DFT results

With DFT-r2SCAN, we obtain for the (102) facet of Ta$_4$MoFe in P4/mmm, no. 123 a specific surface energy of 2.96 J/m².

Calculations on CsPrZnTe$_3$ in Cmcm, no. 63 with r²SCAN+rVV10 (remark: 4f moments left out) yield a total magnetic moment per atom of 0.00 Bohr magnetons per atom.

Calculations on the (0001) surface of Bi3Cd5O12 in R-3 with DFT-r2SCAN yield a work function φ of 6.17 eV.

Calculations on the (001) surface of CaLaCu4 in Immm with DFT-r2SCAN yield a specific surface energy of 1.08 J/m².